Calculated properties

optB86b-vdW on r2SCAN geometries run on TiC (Fm-3m), Os on C's site, rich limits set by the pure elements or spontaneous vacancies, ignoring other compounds (remark: not checked against measurements) finished: defect formation energy of dissolved Os, Ti-rich chemical potentials, bulk Os reference = 6.13 eV, defect formation energy of dissolved Os, C-rich chemical potentials, bulk Os reference = 6.99 eV
r2SCAN run on Mo3Si (Pm-3n, #223), Ga_Si defect, rich limits set by the pure elements or spontaneous vacancies, ignoring other compounds (remark: not checked against measurements) finished: defect formation energy of dissolved Ga, Mo-rich chemical potentials, bulk Ga reference = -0.81 eV, defect formation energy of dissolved Ga, Si-rich chemical potentials, bulk Ga reference = 0.52 eV
PBEsol on r2SCAN geometries run on V2N (P-31m, #162), Ta_i defect (remark: not checked against measurements; it pushes an atom of V off its site) finished: solution energy of Ta relative to bulk Ta = 5.62 eV
PBEsol on r2SCAN geometries run on PtAl2 (Fm-3m, #225), Zn_Al defect, rich limits set by the pure elements or spontaneous vacancies, ignoring other compounds (remark: not checked against measurements) finished: defect formation energy of dissolved Zn, Pt-rich chemical potentials, bulk Zn reference = -0.47 eV, defect formation energy of dissolved Zn, Al-rich chemical potentials, bulk Zn reference = 0.83 eV
optB86b-vdW on r2SCAN geometries run on Ni2Al3 (P-3m1, #164), Bi_Ni defect (remark: not checked against measurements) finished: Bi impurity formation energy, referenced to bulk Bi and bulk Ni = 4.58 eV
optB86b-vdW on r2SCAN geometries run on TiSi2 (Fddd, #70), Y_Ti defect, rich limits set by the pure elements or spontaneous vacancies, ignoring other compounds (remark: not checked against measurements) finished: defect formation energy of dissolved Y, Ti-rich chemical potentials, bulk Y reference = 1.95 eV, defect formation energy of dissolved Y, Si-rich chemical potentials, bulk Y reference = 0.30 eV
RPBE on r2SCAN geometries run on Ti2AlN (P6_3/mmc, #194), Fe_i defect (remark: not checked against measurements) finished: solution energy of Fe relative to bulk Fe = 1.91 eV
PBE0-D3(BJ) on r2SCAN+rVV10 geometries run on Si52N56H16 supercell representing Si-rich amorphous SiN:H with 13 at% H, one He atom, at one cell's lowest site, centred 2.15 Å from the nearest atom of the undisturbed glass, closest contact He to H 2.19 Å (remark: not checked against measurements; the glass is a bond-switching model) finished: ΔE_sol (free gas → dissolved state, negative if exothermic) = -0.01 eV
DD-PBE0 on r2SCAN geometries run on Ru atom dissolved interstitially in amorphous ZrSiO4, charge 0, mean over cells' lowest sites (remark: not checked against measurements; a learned potential made the glass) finished: solution energy relative to an isolated Ru atom = -2.08 eV
PBEsol on r2SCAN geometries run on RhSi (Pnma, #62), Cd_Rh defect (remark: not checked against measurements) finished: Cd impurity formation energy, referenced to bulk Cd and bulk Rh = 2.84 eV
RPBE on r2SCAN geometries run on TiN (Fm-3m), Sc on Ti's site (remark: not checked against measurements) finished: Sc impurity formation energy, referenced to bulk Sc and bulk Ti = -0.29 eV
r2SCAN on r2SCAN+rVV10 geometries run on glassy Y2O3, one N2 molecule, at one cell's lowest site, centred 2.06 Å from the nearest atom of the undisturbed glass, closest contact N to O 2.49 Å (remark: not checked against measurements; a learned potential made the glass; bonds of the glass change) finished: ΔE_sol (free gas → dissolved state, negative if exothermic) = 1.30 eV